First-principles data

* tetragonal Hf2PdAu3 (P4mm): r2SCAN+D3(BJ)+SOC cell volume per atom 17.6 A^3/atom